Simulation summary

formula	method	remark	Ea relative to separately adsorbed reactants [eV]
cyclo[CCH(O)CHCHCH]* + O* → cyclo[CCCH(O)CHCH]* + OH* on Ru(10-15)	optB88-vdW//rev-vdW-DF2	the same calculation in rev-vdW-DF2 missed its lab check	1.62
Langmuir–Hinshelwood step Ta(CH3O)* + H* → Ta* + CH3OH* on Al-terminated Al3Ta(110)	optB88-vdW//rev-vdW-DF2	the same calculation in rev-vdW-DF2 missed its lab check; only an estimate, as no saddle converged	1.87
the reaction SiCl* + H* → HCl* + Si* on Co/Si-terminated CoSi(100)	optB88-vdW//rev-vdW-DF2	the same calculation in rev-vdW-DF2 missed its lab check	1.07
elementary step Ir(CH2CHCH2)* + O* → Ir(CH2CCH2)* + OH* on Ir(111)	optB88-vdW//rev-vdW-DF2	the same calculation in rev-vdW-DF2 missed its lab check	1.81